We ran vdW-DF2 on the point defect Al(Co) in Sc4IrCo2 (space group R-3m, no. 166) (1 out of 8) and found that its energy of substitution is 0.16 eV.
We ran HSEsol on Zr2Ti3Ge4(010) (space group P2_1/c, no. 14) (thickness t = 3.4 Å) (remark: doubtful: it includes the strain energy of another functional's geometry) and found that its surface energy is 2.34 J/m2.
When ZrMnRh2(110) (space group Fm-3m, no. 225) (thickness t = 6.6 Å) is calculated with HSE06 (remark: doubtful: it includes the strain energy of another functional's geometry), the surface energy is 1.97 J/m2.
We ran rev-vdW-DF2 on IrPdZnSn (space group I-4m2, no. 119) and found that its density of states within about 0.4 eV of the Fermi energy is 0.375 states/eV per atom.
We ran r²SCAN on the point defect Zn(Nb) in WC-type NbN (space group P-6m2, no. 187) (25% Zn doping) and found that its density of states within about 0.4 eV of the Fermi energy is 0.430 states/eV per atom.
When Pd3Al (space group Pm-3m, no. 221) is calculated with r²SCAN, the density of states within about 0.4 eV of the Fermi energy is 0.682 states/eV per atom.
We ran optB86b-vdW on the point defect Sb(In) in Ni3In (space group Pm-3m, no. 221) (1 out of 8) (remark: doubtful: the average over energy may be far from the value at the Fermi level itself, and can even change the other way) and found that its spin polarization near E_F is -20.59 %.
When the neutral point defect V(Ti) (site 2 of 2) in Ti3Rh2NiGaAl2 (space group Amm2, no. 38) (periodic cell with 27 atoms) is calculated with r²SCAN, the average displacement of first-nearest-neighbor atoms away from the defect site is -0.041 angstrom and the largest host-atom relaxation distance is 0.243 angstrom.
We ran PBEsol on Co8Cu (space group I4/mmm, no. 139) (remark: without LO-TO splitting) and found that its top zone-centre optical mode is 278 cm-1.
We ran Stillinger-Weber (force field) on HgZn2CdS4 (space group Pm, no. 6) and found that its transverse sound velocity v_t of the polycrystalline aggregate is 2.489 km/s and its Debye temperature derived from elastic moduli is 295.2 K.
We ran PBEsol on the (110) surface of HfMoSi4 (space group P4/mmm) (4.5 Å film) and found that its density of states within about 0.2 eV of the Fermi energy is 0.653 states/eV per atom.
When Ag4ZnIn2(001) (space group C2/m, no. 12) (thickness t = 14.6 Å) is calculated with r2SCAN+SOC (remark: doubtful), the density of states within about 0.2 eV of the Fermi energy is 0.322 states/eV per atom.
When Mn2AlGa5 (space group C222, no. 21) is calculated with PBEsol, the E_mix (ref. MnAl3 and MnGa3, both I4/mmm) is -11.25 meV per atom, the Voigt-Reuss-Hill Poisson ratio ν_VRH is 0.319, the aggregate compressional wave velocity V_P is 4.897 km/s, the transverse sound velocity v_t of the polycrystalline aggregate is 2.524 km/s and the Debye temperature derived from elastic moduli is 350.6 K.
When V4Rh(001) (space group C2/m, no. 12) (thickness t = 10.5 Å) is calculated with HISS, the density of states within about 0.2 eV of the Fermi energy is 0.648 states/eV per atom.
We ran rVV10 on a sheet of HfSnPtS6 (space group P312) (4 layers) and found that its ionization potential is 6.49 eV.
When P substituting for C (site 1 of 4) in Si7C4Ge3 (space group P1) (1 in 8) is calculated with GFN1-xTB (tight binding), the density of states within about 0.4 eV of the Fermi energy is 0.194 states/eV per atom.